a Ga vacancy near the interface of Al2O3 on GaN(0001), 6.1 Å into the GaN from interface 1, the Ga face, (0001), of GaN against Al2O3, at a site bonded to 4 N; HSE06 (remark: one site in one model; a metastable level; a broken-symmetry spin state; this method missed its lab check); ε(+1/0) − E_VBM, GaN: 0.72 eV; (+1/0) charge transition level below the CBM of GaN: 2.49 eV; E_t − E_v (+1/0), a-Al2O3: 1.09 eV; energy from the +1/0 transition level up to the amorphous Al2O3 CBM: 4.34 eV